DFT results

the ZrN–BAs(001) interface was studied in r2SCAN with HSE06 band edges (remark: this method failed a lab check: a barrier's change between two contacts on one III–V crystal; this method failed a lab check: a barrier's change between two nitrides or other such compounds on Si or Ge), where its n-type SBH equals 1.72 eV and its p-type SBH equals 0.0438 eV.
Within r2SCAN+rVV10 with HSE06 band edges, Cmcm TaB(001) on R-3m Ca2PI(0001) (remark: this method failed a lab check: a barrier's change between two metals on one substrate) is found to have an n-type SBH of 0.394 eV and a p-type SBH of 1.93 eV.
Within r2SCAN+rVV10 with HSE06 band edges, the Pd(110)/single-layer MoTe2 junction (remark: this method failed a lab check: a barrier's change between two contacts, against spectra) is found to have an n-type SBH of 0.838 eV and a p-type SBH of 0.538 eV.
Pnnm Pd2B(010) on Fm-3m BaO(100) was studied in r2SCAN+rVV10 with HSE06 band edges (remark: this method failed a lab check: a barrier's change between two metals on one substrate), where its n-type SBH equals 1.26 eV and its p-type SBH equals 1.96 eV.
Within r2SCAN+rVV10 with HSE06 band edges, Cu(001) on CaWO4(001) (scheelite structure) is found to have an n-type SBH of 0.986 eV.
Within r2SCAN+rVV10 with HSE06 band edges, the In(001)/single-layer SnS2 junction (remark: this method failed a lab check: a barrier's change between two contacts, against spectra) is found to have an n-type SBH of 0.169 eV and a p-type SBH of 2.29 eV.
Fm-3m Ir(110) on P42/mnm SnO2(100) was studied in r2SCAN+rVV10 with HSE06 band edges (remark: this method failed a lab check: a barrier's change between two metals on one substrate), where its n-type SBH equals 0.356 eV and its p-type SBH equals 2.50 eV.
In the lab, Ag on PbO shows a Schottky barrier for electrons of 0.95 eV (300 K, n-type, highest reported value). Ag(001)/PbO(001) (litharge type) was studied in r2SCAN+rVV10 with HSE06 band edges, where its n-type SBH equals 0.678 eV.
Within r2SCAN+rVV10 with HSE06 band edges, P63mc MoN(10-10) on P4/nmm SrTiN2(001) (remark: this method failed a lab check: a barrier's change between two metals on one substrate) is found to have an n-type SBH of 0.0281 eV and a p-type SBH of 1.89 eV.
Within r2SCAN+rVV10 with HSE06 band edges, Fm-3m Pt(111) on I4/mmm Sr4P2O(101) (remark: this method failed a lab check: a barrier's change between two metals on one substrate) is found to have an n-type SBH of 0.101 eV and a p-type SBH of 1.80 eV.
P-6m2 LiPd(10-10) on I41/a SrMoO4(001) was studied in r2SCAN+rVV10 with HSE06 band edges (remark: this method failed a lab check: a barrier's change between two metals on one substrate), where its n-type SBH equals 0.675 eV and its p-type SBH equals 4.51 eV.
Fm-3m Al(111) on R-3 In6WO12(0001) was studied in r2SCAN+rVV10 with HSE06 band edges (remark: this method failed a lab check: a barrier's change between two metals on one substrate), where its n-type SBH equals -0.236 eV and its p-type SBH equals 3.96 eV.